Computed values

1. NaSn3 (Pm-3m), -2.4% strain applied along the [001] axis: DFT (PBEsol) V/N 25.4 Å3/atom
2. MgCNi3 (Pm-3m): r2SCAN+rVV10 DOS within ~0.2 eV of E_F 0.859 states/eV per atom
3. Ni3Ir (Pmm2), same cell size and shape as Ru3Ir: DFT (LDA) DOS within ~0.2 eV of E_F 2.094 states/eV per atom, avg. Fermi velocity v_F 1.566 10⁵ m/s, spin polarization around the Fermi energy -46.17 %, largest on-site spin moment 0.728 μB
4. Gd2SeTe (R-3m): DFT (r2SCAN) total magnetic moment per atom 0.00 μB/atom
5. Ag2InGe (Fm-3m): PET-OMat-S (machine-learned potential) V/N 20.2 Å3/atom
6. Sb4S3SeTe2, isolated sheet, +4% uniaxial strain along the shortest lattice vector, other dimensions fixed: DFT (PBEsol) ΔE vs. the undeformed cell 9.387 meV/atom, uniaxial membrane stress (negative in compression) 2.618 N/m
7. MnFeCo2 (Imm2), -2.4% biaxial strain parallel to (001): PET-OMat-S (machine-learned potential) V/N 11.2 Å3/atom
8. CaOsO2S (P4/mmm): DFT (PBE) (remark: doubtful) DOS within ~0.2 eV of E_F 0.422 states/eV per atom
9. ZnLa2P2Te (P-6m2): GW (G0W0 from PBEsol) computed band gap 1.90 eV
10. B1 HfC: vdW-DF-cx V/N 12.4 Å3/atom
11. In3GaN4 (Pm-3m): DFT (r2SCAN) (remark: doubtful) DOS within ~0.2 eV of E_F 0.063 states/eV per atom
12. ZrTaCSi (R3m): SevenNet-0 (machine-learned potential) bulk modulus 167 GPa